DFT results

Crystal	Case	Method	Force pulling the CuCl back (at 125.63 fs) [eV/Å]	Force pulling the CuCl back (at 147.58 fs) [eV/Å]	Force pulling the CuCl back (at 176.81 fs) [eV/Å]	Force pulling the CuCl back (at 203.26 fs) [eV/Å]	Force pulling the CuCl back (at 243.45 fs) [eV/Å]	Force pulling the CuCl back (at 292.35 fs) [eV/Å]
initially adsorbate-free Cu(111) slab with Cl added at an areal density of 6.1 nm⁻²	recoil ejection of CuCl from the surface, outward normal recoil on the CuCl moiety as a whole, bridging ligands shared with neighbours included, surface coordination 9 Cu-Cu/2 Cl-Cu, Cu 1.86 Å down from the highest atom, 0.66 nm² surface cell, 0 K, 6.766 eV, one trajectory	r2SCAN molecular dynamics	0.71	0.86	0.98	1.12	0.54	0.19